Calculated properties

At the PET-OMat-S (machine-learned potential) level, Cl substituting for S (site 2 of 2) in Cd5S2SeTe2 (Cm) (1 in 6) shows a substitution energy of -0.27 eV. At the EAM (force field) level, AgTaW<sub>3</sub> (Cm) shows a lowest optical phonon at the zone centre (negative if imaginary) of 80.37 cm⁻¹.